First-principles data

When Al6FeGe2 (P-62m) is calculated with DFT (r2SCAN), the enthalpy of formation is -0.03 eV atom⁻¹.
When the Ga_As⁰ defect (next to 4 Ga) in Ga2BAs3 (I-4m2) (calculated in a cell of 54 atoms) is calculated with TASK, the calculated largest eigenvalue gap in the neighborhood of the Fermi level is 0.657 eV and the calculated electronic gap between occupied and empty levels is 0.000 eV.
We ran DFT (r2SCAN) on a neutral Pd-on-Mo antisite in Mg2MoPd9 (P4/mmm) (48-atom cell) and found that its average outward displacement of the defect's nearest neighbors is 0.043 Å and its maximum host-atom displacement Δr_max is 0.046 Å.
We ran PET-OMat-S (machine-learned potential) on a ZnPt5Rh4(110) slab (P4/mmm) (3.9 Å thick) and found that its γ_surf is 1.98 J m⁻².
When the P_O defect (6-fold site) in TaCa6O8 (I4/mmm) (site fraction 1/16) is calculated with DFT (r2SCAN), the average DOS within approximately ±0.4 eV of the Fermi level is 0.262 states/eV per atom.
We ran mBEEF on CuSr (P63/mmc) (remark: doubtful) and found that its average DOS within approximately ±0.4 eV of the Fermi level is 0.548 states/eV per atom.
When a Ru2Ta(101) slab (I41/amd) (7.6 Å thick) is calculated with HSEsol, the calculated VBM–CBM gap is 0.00 eV.
When CuAsF5 (C2/c) is calculated with SevenNet-0+D3(BJ) (machine-learned potential) (remark: not the ground state), the lowest optical phonon frequency at Γ (imaginary shown as negative) is 46.50 cm⁻¹.
When Sn3Ge11 (R3m) is calculated with DFT (LDA), the average DOS within approximately ±0.4 eV of the Fermi level is 0.077 states/eV per atom.
We ran DFT (LDA) on Fe3MnNb4 (Im-3m) and found that its total magnetic moment per atom is 0.34 μB per atom.
We ran DFT (r2SCAN) on Ti substituting for V (site 1 of 2) in V4MoRh5 (P4/mmm) (25% Ti) and found that its average DOS within approximately ±0.4 eV of the Fermi level is 0.987 states/eV per atom.
We ran vdW-DF-cx on an Ir2LaB2C(100) slab (I4/mmm) (5.8 Å thick) and found that its average DOS within approximately ±0.2 eV of the Fermi level is 0.414 states/eV per atom.